Q: What does r²SCAN give for cubic ScB3C3 (Pm-3n)?
A: The density is 3.60 g/cm3, the cohesive energy is 6.46 eV/atom and the total DOS at the Fermi energy is 0.278 per eV per atom.

Task: estimate the r²SCAN result for cubic Tl2SiCl6 (Fm-3m).
Answer: calculated energy gap 3.47 eV

Task: estimate the GGA-PBE result for rhombohedral Na3CO2I3 (R-3c).
Answer: calculated energy gap 3.55 eV

Q: What does r²SCAN give for orthorhombic LiCuFe2TeS3 (P222_1)?
A: The average volume per atom is 20.7 Å^3/atom.

Q: What does r2SCAN+rVV10 give for K2PtI4Cl2 (I4/mmm)?
A: The calculated energy gap is 0.60 eV.

Q: What does r²SCAN give for cubic NaLiPtBi (F-43m)?
A: The average volume per atom is 18.9 Å^3/atom.

Q: What does PBE+U give for monoclinic FeRuBr6 (C2/m) (remark: the magnetic order is undecided)?
A: The net magnetization is 0.00 μB per atom.

Q: What does r2SCANh give for trigonal Sr2H3Cl (P-3m1)?
A: The calculated energy gap is 3.09 eV.

Task: estimate the GGA-PBE result for orthorhombic RbSb (P2_12_12_1).
Answer: net magnetization 0.00 μB per atom

Task: estimate the r2SCAN+rVV10 result for monoclinic SbC2F3 (Pm).
Answer: average volume per atom 13.7 Å^3/atom

Q: What does HSEsol give for K2MgSiS4 (C2)?
A: The calculated minimum direct energy gap is 4.25 eV, the density is 1.90 g/cm3 and the ΔE vs. competing phases is 57 meV/atom.

Q: What does r²SCAN give for tetragonal RbNbF6 (P4_2/mcm)?
A: The calculated minimum direct energy gap is 6.18 eV.

Task: estimate the r²SCAN result for orthorhombic PaPtGe (Pnma).
Answer: largest local moment 0.78 Bohr magnetons, J_s 0.00 T and E(lowest non-FM order) − E(FM) -7 meV per magnetic atom

Q: What does r2SCAN+rVV10 give for orthorhombic MnCrTe2I (Pnma)?
A: The largest local moment is 4.42 Bohr magnetons, the J_s is 0.67 T and the E(lowest non-FM order) − E(FM) is 6.8 meV per magnetic atom.

Task: estimate the HSEsol result for orthorhombic Cs2CuSbBr6 (Amm2).
Answer: average volume per atom 34.0 Å^3/atom

Q: What does HSE06 with spin-orbit coupling give for rhombohedral Ra2AcBiO6 (R-3)?
A: The direct–fundamental bandgap difference ΔE_g in HSE06 with SOC is 0.83 eV.

Q: What does HSEsol give for trigonal Cs3Sn3SiCl13 (P-3)?
A: The formation energy per atom is -1.45 eV/atom.

Q: What does HSEsol give for orthorhombic Cs2ZrTe3 (Cmcm)?
A: The formation energy per atom is -1.21 eV/atom.

Q: What does r2SCAN+rVV10 give for tetragonal Ag2WSe4 (I-42m)?
A: The formation energy per atom is -0.23 eV/atom.

Task: estimate the GGA-PBE result for rhombohedral Na3BS3 (R32).
Answer: calculated minimum direct energy gap 2.80 eV

Task: estimate the GGA-PBEsol result for Cr2AlC MAX phase (P6_3/mmc).
Answer: formation energy per atom -0.23 eV/atom

Q: What does HSE06 give for triclinic ZrNbI4Br (P-1)?
A: The calculated energy gap is 1.46 eV.

Task: estimate the r²SCAN result for KHSO4 (P212121).
Answer: net magnetization 0.00 μB per atom

Q: What does PBEsol's harmonic phonons give for monoclinic Al3PS3 (Pc)?
A: The band-gap ZPR (fixed lattice) is -185 meV and the vibrational correction to E_g at 300 K and fixed lattice constants is -338 meV.